Simulation summary

| Formula | Symmetry | Case | Method | E_vac − E_CBM [eV] |
|---|---|---|---|---|
| InGaAlAs3 | Imm2 | (010) surface, 6.2 Å film | PBE | 4.64 |
| alpha-quartz GeO2 | P3121 | (0001) surface, 9.4 Å film | r2SCAN | 4.94 |